According to DFT-HSE06, the •Ge≡Ge3 defect near the GeO2/Ge(111) interface (distance from interface 1 into the Ge: 1.0 Å) (remark: one site in one model; one charge is only metastable; this method failed its lab check on Si and SiC) has a transition level above valence band of Ge (+1/0) of -0.23 eV, a transition level below conduction band of Ge (+1/0) of 0.89 eV, a transition level above valence band of amorphous GeO2 (+1/0) of 3.07 eV and a transition level below conduction band of amorphous GeO2 (+1/0) of 2.12 eV.